First-principles data

| compound | symmetry | system | functional | result |
|---|---|---|---|---|
| cadmium mercury zinc telluride Cd3Hg2Zn2Te7 | R3m | - | PET-OMat-S (machine-learned potential) | shear modulus (VRH average) 15.13 GPa; E_Hill 39.76 GPa; elastic stiffness c11 58.30 GPa; elastic stiffness c12 24.50 GPa; elastic stiffness c13 22.16 GPa; elastic stiffness c33 66.48 GPa |
| titanium sulfide Ti2S | P63/mmc | on the lattice of Hf2S | LAK | density of states within about 0.2 eV of the Fermi energy 0.939 states/eV per atom |